First-principles data

Within r²SCAN+rVV10, FeCoNiZnN [Pmmm, #47] (remark: doubtful: the cell and its end members may not have kept one structure) is found to have an E$_{mix}$ (ref. Fe$_{2}$NiZnN and Co$_{2}$NiZnN, both P4/mmm) of 8.057 meV atom⁻¹.